Simulation summary

Compound; Space group; Functional; Result
WCr₂Se₅; P312, No. 149; r²SCAN+rVV10; "ρ_calc 6.71 g/cm3; signed distance to the hull of all other phases (positive above) 49 meV atom⁻¹; atomisation energy per atom 4.38 eV per atom; DOS at EF 0.15 per eV per atom"
ordered Sn₀.₅Ge₀.₅P₂; Pbam, No. 55; r2SCAN; "ρ_calc 3.58 g/cm3; signed distance to the hull of all other phases (positive above) 79 meV atom⁻¹; atomisation energy per atom 3.40 eV per atom"